Within ωB97M-V/SMD//B3LYP-D4 with no outer waters, [Pd(NH₃)₃(H₂O)]²⁺ in aqueous solution (square-planar coordination, spin singlet) is found to have a lowest Wiberg bond order from Pd to ammonia of 0.39, a highest Wiberg bond order from Pd to ammonia of 0.46 and a Pd–OH2 Wiberg bond index of 0.25.